Simulation summary

compound  space group  case  lab value  theory  remark  result
cubic TiHfBa₂O₆  Fm-3m, No. 225  -  BaHf0.5Ti0.5O3 (alloy, cubic perovskite, Pm-3m): static permittivity = 90 (film, approximate, annealed at 700 C)  DFT (PBEsol)  -  total (electronic + ionic) dielectric constant 73
orthorhombic Fe₂TaB₄  Immm, No. 71  -  -  LAK  -  average DOS within approximately ±0.2 eV of the Fermi level 0.418 states/eV per atom; spin polarization around the Fermi energy -43.04 %; largest on-site spin moment 2.295 Bohr magnetons
NiCo2O4  Imma  -  -  PBE+U  -  volume 10 Å3/atom
Zr4Al3C6  P63/mmc  -  -  revTPSS  -  average DOS within approximately ±0.4 eV of the Fermi level 0.095 states/eV per atom
tetragonal SnTiPb₂O₆  I4mm, No. 107  -  -  r2SCAN meta-GGA  doubtful: it includes the strain energy of another functional's geometry  formation enthalpy -2.1 eV per atom
LaYAl2O6  I-42m  -  -  DFT (PBEsol)  doubtful  directional harmonic mean hole mass ⟨1/m_h*⟩⁻¹ 1.051 m_e
cubic PbCa₃  Pm-3m, No. 221  -1.6% uniaxial strain along [001]  -  r2SCAN meta-GGA  doubtful  average DOS within approximately ±0.2 eV of the Fermi level 0.139 states/eV per atom
cubic NbTa₃C₄  Pm-3m, No. 221  +1.6% biaxial strain in the (001) plane  -  DFT (PBE)  -  volume 11 Å3/atom
trigonal GaB₃N₂As₂  P3m1, No. 156  on the lattice of GaB3N2P2  -  rev-vdW-DF2  -  average nearest-neighbour interatomic distance 1.823 Å; mean bond length between the As site and its 3 nearest neighbours 1.865 Å
hexagonal AlBP₂  P-6m2, No. 187  -  -  HSE06@PBE  -  calculated direct gap E_g,dir 1.553 eV
NiAs-type chromium monotelluride  P6₃/mmc, No. 194  +2% uniaxial strain along [11-20]  unstrained CrTe (hexagonal pyrrhotite structure, P63/mmc): saturation moment per atom = 1.2 μB (0 K)  WC  -  net magnetic moment μ 2.0 μ_B/atom
tetragonal molybdenum monoarsenide  I4₁md, No. 109  -  -  PET-OMAD-S (machine-learned potential)  -  elastic modulus C44 66.48 GPa